First-principles data

Within r2SCAN molecular dynamics, the recoil ejection of Ge from the surface of p(2×2)-reconstructed clean Ge(100) with buckled dimers (kick along the outward normal to the Ge atom, which has 4 Ge-Ge bonds to the surface and lies 1.62 Å below the highest atom, 1.28 nm² cell at 0 K, one trajectory after a recoil of 9.06 eV) is found to have a maximum restoring force F_max on Ge of 3.66 eV/Å, an outward z-displacement of Ge at max. force of 0.77 angstrom, an angle between the flight direction and the surface normal as the Ge comes clear of 49 deg, an in-plane E_k of the Ge recoil as it escapes the surface of 0.35 eV, a kinetic energy of the substrate when Ge clears the surface of 0.81 eV and a displacement of the most displaced slab atom as the germanium atom clears the surface of 1.92 angstrom.